Calculated properties

Cu6La2P3 (space group No. 189) by DFT (PBEsol) => volume 16 Å³ per atom
Ru2V5 (space group No. 12), (100) surface, 9.3 Å film by PET-OMAD-S (machine-learned potential) => surface energy per unit area 3.2 J m⁻²
ZnCuP2O7 (space group No. 5) by PBEsol+U => largest local spin magnetic moment μ_spin 0.808 μ_B
Al2ZnAu2 (space group No. 59), (010) surface, 8.7 Å film by HISS+SOC => theoretical band gap 0.0 eV
Cu2Ni3Ru (space group No. 156), (11-20) surface, 6.3 Å film by HISS (remark: doubtful) => work function 4.3 eV
corundum-type vanadium trioxide (space group No. 167), (10-11) surface, 7.9 Å film by TM (remark: doubtful) => work function 4.0 eV [observed: V2O3 (R-3c): work function = 4.9 eV (photoemission spectroscopy)]
UCaBa2O6 (space group No. 14), (010) surface, 12.2 Å film by DFT (PBEsol) => EA 3.3 eV
Ag3Ti2 (space group No. 129), (110) surface, 9.4 Å film by rMS-RPBEl => electronic density of states near the Fermi level (within about 0.2 eV) 0.657 states/eV per atom, spin polarization near the Fermi level 7.35 %, largest local spin magnetic moment μ_spin 1.258 μ_B
LaCaS2 (space group No. 123), (110) surface, 14.3 Å film by SevenNet-l3i5 (machine-learned potential) => surface energy per unit area 0.4 J m⁻²
AlCuPt2 (space group No. 123), substitutional nickel impurity at the aluminum site (Ni_Al), 1 in 8 by HSE06 hybrid DFT => substitution energy 2.9 eV
CuCsSe (space group No. 63), (100) surface, 5.4 Å film by mBEEF => EA 0.8 eV
Cs2SiH2F4 (space group No. 12) by optB88-vdW => volume 17 Å³ per atom
WNbSi2C4 (space group No. 156), (11-20) surface, 7.8 Å film by r2SCAN meta-GGA => mean NN distance 1.902 angstrom, separation of the film's two opposite outermost atomic planes 6.737 angstrom, minimum interatomic distance 1.761 angstrom
MnPd2O6 (space group P-31m), sheet, 2 layers by rVV10 => ionization potential 7.7 eV
Al2Pd4YLa (space group No. 187), substitutional cadmium impurity at the aluminum site (Cd_Al), 1 in 8 by HSE06 hybrid DFT => electronic density of states near the Fermi level (within about 0.4 eV) 0.417 states/eV per atom
Ca6MoWO12 (space group R-3) by DFT-LDA (remark: doubtful: it includes the strain energy of another functional's geometry) => ΔEf -3.2 eV/atom
Co2Ta (space group No. 227) by HSE06 hybrid DFT (remark: doubtful: the cell isn't fully relaxed) => electronic density of states near the Fermi level (within about 0.4 eV) 0.584 states/eV per atom, spin polarization near the Fermi level -22.06 %, largest local spin magnetic moment μ_spin 2.257 μ_B
Al4Ga2P5Se (space group No. 8), close pair by r²SCAN+rVV10 => pairwise interaction energy ΔE_int (positive = repulsive) 0.164 eV
GaIrO4 (space group No. 109) by r²SCAN+D3(BJ) => electronic density of states near the Fermi level (within about 0.4 eV) 0.351 states/eV per atom
Ni2CuSn (space group Pmmm) by DFT (PBEsol) => electronic density of states near the Fermi level (within about 0.4 eV) 0.567 states/eV per atom, Hill shear modulus 61.07 GPa, Young's modulus E in the Hill approximation 163.7 GPa, Γ-point frequency of the computational cell's topmost phonon branch 245.5 cm⁻¹, νH 0.340, polycrystalline longitudinal elastic wave velocity vl 5.101 km/s
Sr2SeI2 (space group No. 12) by rev-vdW-DF2 => volume 38 Å³ per atom
BaPt2Cd4 (space group P42/mnm), Li substituting for Cd, 1 in 16 by DFT-LDA => electronic density of states near the Fermi level (within about 0.4 eV) 0.371 states/eV per atom
ZrCuNaTe3 (space group No. 62), (100) surface, 22.1 Å film by r²SCAN+D3(BJ) => ionization potential 3.6 eV
InZnLaCa (space group No. 216) by DFT (PBEsol) => compression modulus 47 GPa